DFT results

[DFT-r2SCAN] Y2Rh3Ir3B (yttrium rhodium iridium boride) [R3m]: mass density = 13.00 g cm⁻³, E_hull (compound itself excluded from the hull) = 14 meV/atom, E_coh per atom = 6.53 eV per atom, N(E_F) = 0.50 per eV per atom
[DFT-r2SCAN] MnGeN2 [I-42d]: mass density = 5.51 g cm⁻³, E_hull (compound itself excluded from the hull) = -44 meV/atom, E_coh per atom = 4.58 eV per atom [measured: MnGeN2 (MgGeN2 type, orthorhombic, Pna21): density 5.388 g/cm³ (calculated from unit cell)]
[DFT-r2SCAN] Ag2RuO2(AsO4) [P-1]: mass density = 6.10 g cm⁻³, E_hull (compound itself excluded from the hull) = 46 meV/atom, E_coh per atom = 4.06 eV per atom
[r2SCAN+rVV10] Al2TeSe4 [I4/m]: mass density = 4.56 g cm⁻³, E_hull (compound itself excluded from the hull) = -6 meV/atom, E_coh per atom = 3.69 eV per atom
[DFT-r2SCAN] CrB-type ScSi [Cmcm]: mass density = 3.36 g cm⁻³, E_hull (compound itself excluded from the hull) = -78 meV/atom, E_coh per atom = 5.21 eV per atom, N(E_F) = 0.49 per eV per atom [measured: density 3.36 g/cm³ (CrB type)]
[r2SCAN+rVV10] LuAgSe2 (lutetium silver selenide) [I41/amd]: mass density = 7.92 g cm⁻³, E_coh per atom = 4.61 eV per atom [measured: LuAgSe2 (orthorhombic, AgErSe2 type, P212121): density 7.64 g/cm³ (X-ray density)]
[DFT-r2SCAN] Mn-Fe-Ni-Al compound Mn2FeNi4Al [P4/mmm]: mass density = 7.37 g cm⁻³, E_hull (compound itself excluded from the hull) = 57 meV/atom, E_coh per atom = 4.46 eV per atom, N(E_F) = 0.75 per eV per atom
[DFT-r2SCAN] MgBe2P2 (magnesium beryllium phosphide) [P-3m1]: mass density = 2.43 g cm⁻³, E_hull (compound itself excluded from the hull) = -81 meV/atom, E_coh per atom = 3.79 eV per atom
[r2SCAN+rVV10] CsNb2Cl5 (cesium niobium chloride) [I4mm]: mass density = 3.41 g cm⁻³, E_hull (compound itself excluded from the hull) = 589 meV/atom, E_coh per atom = 3.79 eV per atom, N(E_F) = 0.33 per eV per atom
[r2SCAN+U] AgUF6 (silver uranium fluoride) [P42/mcm]: mass density = 5.98 g cm⁻³, E_hull (compound itself excluded from the hull) = -57 meV/atom
[DFT-r2SCAN] LiGa [P63/mmc]: mass density = 3.77 g cm⁻³, E_coh per atom = 2.55 eV per atom, N(E_F) = 0.101 per eV per atom
[DFT-r2SCAN] ZnAl2TiN4 (zinc aluminum titanium nitride) [P3m1]: mass density = 4.41 g cm⁻³, E_coh per atom = 5.38 eV per atom
[DFT-r2SCAN] BaSn2 [P63/mmc]: mass density = 5.73 g cm⁻³, E_hull (compound itself excluded from the hull) = 46 meV/atom, E_coh per atom = 3.50 eV per atom, N(E_F) = 0.20 per eV per atom
[DFT-PBE] Hf6O9N2 [Cm]: mass density = 10.26 g cm⁻³, E_hull (compound itself excluded from the hull) = 86 meV/atom, E_coh per atom = 7.54 eV per atom
[DFT-r2SCAN] Cs3PaO4 (cesium protactinium oxide) [Pmm2]: mass density = 5.92 g cm⁻³, E_coh per atom = 5.02 eV per atom
[DFT-r2SCAN] GdYbLuO4 [Cmc21]: mass density = 9.77 g cm⁻³, E_hull (compound itself excluded from the hull) = 68 meV/atom, E_coh per atom = 6.65 eV per atom
[DFT-PBE] LiLaTe2 (lithium lanthanum telluride) [Fm-3m]: mass density = 5.74 g cm⁻³, E_hull (compound itself excluded from the hull) = 187 meV/atom, E_coh per atom = 3.88 eV per atom
[DFT-r2SCAN] U-Mg-Rh compound UMgRh2 [Fm-3m]: mass density = 10.97 g cm⁻³, E_hull (compound itself excluded from the hull) = 110 meV/atom, E_coh per atom = 5.05 eV per atom, N(E_F) = 1.15 per eV per atom
[r2SCAN+rVV10] La2UC2 [P-3m1]: mass density = 8.17 g cm⁻³, E_hull (compound itself excluded from the hull) = 22 meV/atom, E_coh per atom = 6.21 eV per atom, N(E_F) = 0.47 per eV per atom
[r2SCAN+rVV10] NdMoBO6 [P21]: mass density = 5.24 g cm⁻³, E_hull (compound itself excluded from the hull) = 12 meV/atom
[DFT-r2SCAN] ErS2 (erbium sulfide) [P4/nmm]: mass density = 6.68 g cm⁻³, E_hull (compound itself excluded from the hull) = 98 meV/atom, N(E_F) = 0.14 per eV per atom
[DFT-r2SCAN] Be2BP2 [P2/m]: mass density = 2.27 g cm⁻³, E_hull (compound itself excluded from the hull) = 338 meV/atom, E_coh per atom = 4.14 eV per atom
[DFT-r2SCAN] NaLiV2O6 (sodium lithium vanadium oxide) [C2], spin-paired calculation: mass density = 2.93 g cm⁻³, E_coh per atom = 5.42 eV per atom
[DFT-r2SCAN] Cs2CoCl4 (cesium cobalt chloride) [Pnma]: mass density = 3.31 g cm⁻³, E_coh per atom = 3.42 eV per atom [measured: density 3.34 g/cm³ (K2SO4 type, electron diffraction)]